Within HSE06, CsSiF5 (R3m, rhombohedral) is found to have a theoretical direct gap Eg^dir of 7.89 eV.
Within HSE06, ScWN3 (I4/m) is found to have a theoretical direct gap Eg^dir of 2.30 eV.